crystal; system; method; remark; A_iso(¹⁷⁷Hf) [MHz]; ¹⁷⁷Hf dipolar HFC A_dip (A∥ = A_iso + 2A_dip) [MHz]
m-HfO2; niobium on the hafnium site next to a hydrogen interstitial (Nb_Hf–H_i), charge +1, spin 1/2, about C1 symmetry, nucleus: Hf with 7 O at 2.04 to 2.24 Å, 3.38 Å from the atom with the most spin; DD-PBE0 on HSE06 geometries; "hardly checked against measurements for such a metal; the isotropic part lacks core polarization"; 18.8; -0.46